{"compound": "unsupported 8-cation-layer (101) slab cleaved from ferroelectric o-HfO2 (Pca21)", "system": "bulk P along [001], H2O surface density of 3 per 36 Å² on each of the two faces", "method": "r²SCAN+rVV10", "remark": "not checked against measurements; it may have no barrier to the lower form; only metastable", "effective coordination number (ECoN) of cation layer 1 from the positive polar face": 6.5, "effective coordination number (ECoN) of cation layer 2 from the positive polar face": 6.6, "effective coordination number (ECoN) of cation layer 3 from the positive polar face": 6.6, "effective coordination number (ECoN) of cation layer 4 from the positive polar face": 6.6, "effective coordination number (ECoN) of cation layer 5 from the positive polar face": 6.6, "effective coordination number (ECoN) of cation layer 6 from the positive polar face": 6.5}